{"compound": "amorphous TiO2 surface with an OH density of 4.1 nm⁻²", "system": "reaction C5H13O2Si* + H* → C3H8 + C2H6O2Si* at a full inhibitor layer of trimethoxy(propyl)silane (bound by Si(nPr)(OMe)3 + H* → SiC5H13O2* + CH4O; 2.0 per nm²), in-plane cell area 1.46 nm²", "method": "transition-state theory on HSE06-D3(BJ)//r2SCAN+rVV10", "remark": "r2SCAN+rVV10 missed its lab check on layers' densities and losses; a higher saddle may lie on the way; one patch of a glass that a learned potential made; other bonds change too; the loss may only thin the layer", "log10 of the net rate per site in s⁻¹, ignoring competing reactions (150 °C)": -9.8, "log10 of the net rate per site in s⁻¹, ignoring competing reactions (250 °C)": -5.4, "log10 of the net rate per site in s⁻¹, ignoring competing reactions (350 °C)": -2.4, "log10 of the net rate per site in s⁻¹, ignoring competing reactions (450 °C)": -0.2}
{"compound": "bare W(110) slab", "system": "reaction Ru(tmm)(CO)3 → Ru(tmm)(CO)2* + CO* (Ru(tmm)(CO)3 = tricarbonyl(trimethylenemethane)ruthenium) at a full inhibitor layer of acetic acid (bound by AcOH → C2H3O2* + ½ H2; 7.4 per nm²), less one molecule per cell,, 1.48 nm² slab cell, gas phase at 10 Pa", "method": "transition-state theory on optB88-vdW//r2SCAN+rVV10", "remark": "not checked against measurements; a lower path may exist; an unconfirmed saddle; the inhibitors move aside, over an unknown barrier; with estimated vibrations", "log10 of the net rate per site in s⁻¹, ignoring competing reactions (150 °C)": -24.1, "log10 of the net rate per site in s⁻¹, ignoring competing reactions (250 °C)": -20.1, "log10 of the net rate per site in s⁻¹, ignoring competing reactions (350 °C)": -17.4}
{"compound": "bare Mo(110) slab", "system": "reaction [C4H9S]* + Ru(EtCp)2 → EtCp* + [C4H9S]Ru(EtCp) (Ru(EtCp)2 = bis(ethylcyclopentadienyl)ruthenium) at a full inhibitor layer of butanethiol (bound by BuSH → C4H9S* + ½ H2; 5.9 per nm²), less one molecule per cell,, 1.54 nm² slab cell, gas phase at 10 Pa", "method": "transition-state theory on r2SCAN+rVV10", "remark": "not checked against measurements; a structure isn't fully relaxed; from a constrained structure, not a true saddle; the final products' energy is unknown; with estimated vibrations", "log10 of the net rate per site in s⁻¹, ignoring competing reactions (150 °C)": -51.8, "log10 of the net rate per site in s⁻¹, ignoring competing reactions (250 °C)": -42.2, "log10 of the net rate per site in s⁻¹, ignoring competing reactions (350 °C)": -35.6}
{"compound": "amorphous Si3N4, surface groups: 4.3 NH2/nm² + 4.3 NH/nm²", "system": "reaction Mo(cht)(CO)3 → Mo(cht)(CO)2* + CO (Mo(cht)(CO)3 = tricarbonyl(cycloheptatriene)molybdenum), 1.16 nm² slab cell, gas phase at 10 Pa", "method": "transition-state theory on ωB97M-V//r2SCAN+rVV10", "remark": "r2SCAN+rVV10 missed its lab check on sticking probabilities; its edge-sharing tetrahedra may be unusually reactive; one patch of a glass that a learned potential made; the slab has a lower form", "log10 of the net rate per site in s⁻¹, ignoring competing reactions (150 °C)": -8.9, "log10 of the net rate per site in s⁻¹, ignoring competing reactions (250 °C)": -7.6, "log10 of the net rate per site in s⁻¹, ignoring competing reactions (350 °C)": -6.6, "log10 of the net rate per site in s⁻¹, ignoring competing reactions (450 °C)": -5.9}
{"compound": "amorphous HfO2 surface with an OH density of 6.7 nm⁻²", "system": "reaction OH* + imidazole → N2C3H3* + H2O, 1.19 nm² slab cell, gas phase at 10 Pa", "method": "transition-state theory on r2SCAN+rVV10", "remark": "this method missed its lab check on sticking probabilities; an upper limit; one patch of a glass that a learned potential made; other bonds change too; the product can fall back, so it assumes a further step that takes 1 s; with estimated vibrations", "log10 of the net rate per site in s⁻¹, ignoring competing reactions (150 °C)": -6.3, "log10 of the net rate per site in s⁻¹, ignoring competing reactions (250 °C)": -2.5, "log10 of the net rate per site in s⁻¹, ignoring competing reactions (350 °C)": -1.1, "log10 of the net rate per site in s⁻¹, ignoring competing reactions (450 °C)": -0.4}
{"compound": "bare Ru(0001) slab", "system": "reaction HfCp(NMe2)3 → C11H22HfN3* + H* (by C-H scission; HfCp(NMe2)3 = (cyclopentadienyl)tris(dimethylamido)hafnium) at a full inhibitor layer of butylphosphonic acid (bound by BuPO3H2 → PC4H10O3* + ½ H2; 5.7 per nm²), 1.57 nm² slab cell, gas phase at 10 Pa", "method": "transition-state theory on optB88-vdW//r2SCAN+rVV10", "remark": "not checked against measurements; a surface atom is drawn up, over an unknown barrier; from a constrained structure, not a true saddle; the final products' energy is unknown; the reference layer relaxed to a lower form; with estimated vibrations", "log10 of the net rate per site in s⁻¹, ignoring competing reactions (150 °C)": -94.5, "log10 of the net rate per site in s⁻¹, ignoring competing reactions (250 °C)": -77.8, "log10 of the net rate per site in s⁻¹, ignoring competing reactions (350 °C)": -66.4}
{"compound": "amorphous Al2O3 with 7.2 OH per nm², carrying the product of MoF6 → MoF5* + F* (with one of the surface's O pulled off it and onto the Mo in the product's settled form, so that the unit has no bond to the surface)", "system": "reaction MoOF5* + H2 → MoHF5(OH)*, 1.11 nm² cell, gas at 10 Pa", "method": "transition-state theory on ωB97M-V//r2SCAN+rVV10", "remark": "not checked against measurements; one patch of a glass that a learned potential made; the precursor's own reaction is doubtful; the product can fall back, so it assumes a further step that takes 1 s; the slab has a lower form; with estimated vibrations", "log10 of the net rate per site in s⁻¹, ignoring competing reactions (150 °C)": -27.0, "log10 of the net rate per site in s⁻¹, ignoring competing reactions (250 °C)": -23.4, "log10 of the net rate per site in s⁻¹, ignoring competing reactions (350 °C)": -21.5, "log10 of the net rate per site in s⁻¹, ignoring competing reactions (450 °C)": -20.2}
{"compound": "amorphous SiO2 with 4.1 OH per nm²", "system": "reaction O-H* + CCTBA → O-Co2(CO)6(C6H10·H)* (CCTBA = dicobalt hexacarbonyl tert-butylacetylene), 1.45 nm² cell, gas at 10 Pa", "method": "transition-state theory on ωB97M-V//r2SCAN+rVV10", "remark": "r2SCAN+rVV10 missed its lab check on sticking probabilities; its electronic state is in doubt; one patch of a glass that a learned potential made; the adsorbed and transition states count from slightly different forms of the surface; the product can fall back, so it assumes a further step that takes 1 s; the reference surface relaxed to a lower form; the slab has a lower form; with estimated vibrations", "log10 of the net rate per site in s⁻¹, ignoring competing reactions (150 °C)": -8.9, "log10 of the net rate per site in s⁻¹, ignoring competing reactions (250 °C)": -10.3, "log10 of the net rate per site in s⁻¹, ignoring competing reactions (350 °C)": -11.3, "log10 of the net rate per site in s⁻¹, ignoring competing reactions (450 °C)": -12.0}
{"compound": "bare TiN(100)", "system": "reaction Ru(tmm)(CO)3 → Ru(tmm)(CO)2* + CO* (Ru(tmm)(CO)3 = tricarbonyl(trimethylenemethane)ruthenium) at a full inhibitor layer of trimethoxy(propyl)silane (bound by Si(nPr)(OMe)3 → SiC5H13O2* + CH3O*; 1.7 per nm²), 1.78 nm² cell, gas at 10 Pa", "method": "transition-state theory on rev-vdW-DF2//r2SCAN+rVV10", "remark": "not checked against measurements; its electronic state is in doubt; no saddle was found; the product can fall back, so it assumes a further step that takes 1 s; the products lie above the transition state; with estimated vibrations", "log10 of the net rate per site in s⁻¹, ignoring competing reactions (150 °C)": -18.1, "log10 of the net rate per site in s⁻¹, ignoring competing reactions (250 °C)": -17.3, "log10 of the net rate per site in s⁻¹, ignoring competing reactions (350 °C)": -16.6}
{"compound": "bare Cu(111) slab", "system": "reaction Hf(NMe2)4 → C8H23HfN4* + H* (by C-H scission; Hf(NMe2)4 = tetrakis(dimethylamido)hafnium) at a full inhibitor layer of diethyl sulfide (bound by Et2S → C4H9S* + ½ H2; 2.7 per nm²), 1.48 nm² slab cell, gas phase at 10 Pa", "method": "transition-state theory on rev-vdW-DF2//r2SCAN+rVV10", "remark": "not checked against measurements; a product has no bond to the surface, and might desorb; assumes that the H is carried off; the inhibitors move aside, over an unknown barrier; with estimated vibrations", "log10 of the net rate per site in s⁻¹, ignoring competing reactions (150 °C)": -18.6, "log10 of the net rate per site in s⁻¹, ignoring competing reactions (250 °C)": -16.1, "log10 of the net rate per site in s⁻¹, ignoring competing reactions (350 °C)": -14.4}
{"compound": "bare Co(0001) slab", "system": "reaction [C2H3O2]* + HfCl4 → Cl* + [C2H3O2]HfCl3* at a full inhibitor layer of acetic acid (bound by AcOH → C2H3O2* + ½ H2; 6.8 per nm²), 1.47 nm² slab cell, gas phase at 10 Pa", "method": "transition-state theory on rev-vdW-DF2//r2SCAN+rVV10", "remark": "not checked against measurements; from a constrained structure, not a true saddle; the product can fall back, so it assumes a further step that takes 1 s; the top may be a constrained point on the way into the layer; with estimated vibrations", "log10 of the net rate per site in s⁻¹, ignoring competing reactions (150 °C)": -0.6, "log10 of the net rate per site in s⁻¹, ignoring competing reactions (250 °C)": -2.8, "log10 of the net rate per site in s⁻¹, ignoring competing reactions (350 °C)": -4.4}
{"compound": "hydroxylated monoclinic ZrO2(-111), with 4.5 bridging OH per nm²", "system": "reaction MoCl5 → MoCl4* + Cl*, 1.33 nm² cell, gas at 10 Pa", "method": "transition-state theory on r2SCAN+rVV10", "remark": "this method missed its lab check on sticking probabilities; an unconfirmed saddle; includes a rearrangement of the surface; other bonds change too; the product can fall back, so it assumes a further step that takes 1 s; the saddle may be that of another motion; with estimated vibrations", "log10 of the net rate per site in s⁻¹, ignoring competing reactions (150 °C)": 3.6, "log10 of the net rate per site in s⁻¹, ignoring competing reactions (250 °C)": 3.0, "log10 of the net rate per site in s⁻¹, ignoring competing reactions (350 °C)": 2.5, "log10 of the net rate per site in s⁻¹, ignoring competing reactions (450 °C)": 2.1}
{"compound": "W native oxide, modeled as a-WO3 with 4.1 OH/nm²", "system": "reaction O-[C5H13O2Si]* + Hf(NMe2)4 → O-Hf(NMe2)3* + [C5H13O2Si]NMe2 (Hf(NMe2)4 = tetrakis(dimethylamido)hafnium) at a full inhibitor layer of trimethoxy(propyl)silane (bound by Si(nPr)(OMe)3 + H* → SiC5H13O2* + CH4O; 2.0 per nm²), 1.46 nm² slab cell, gas phase at 10 Pa", "method": "transition-state theory on optB88-vdW//r2SCAN+rVV10", "remark": "not checked against measurements; from a constrained structure, not a true saddle; its electronic state is in doubt; one patch of a glass that a learned potential made; with estimated vibrations", "log10 of the net rate per site in s⁻¹, ignoring competing reactions (150 °C)": -26.0, "log10 of the net rate per site in s⁻¹, ignoring competing reactions (250 °C)": -22.1, "log10 of the net rate per site in s⁻¹, ignoring competing reactions (350 °C)": -19.5}